Simulation summary

* Pb2O3 (P21/c), C on O's site, site 4e at 0.06 0.07 0.36, in equilibrium with the phases into which the crystal would decompose: r²SCAN with HSE06 band edges (remark: further charges may be stable) E_form at the VBM (q = +4) 6.31 eV, E_form at the VBM (q = +3) 6.72 eV, E_form at the VBM (q = +2) 7.30 eV, E_form at the VBM (q = 0) 9.61 eV, E_form at the VBM (q = -1) 10.78 eV, E_form at the VBM (q = -2) 12.05 eV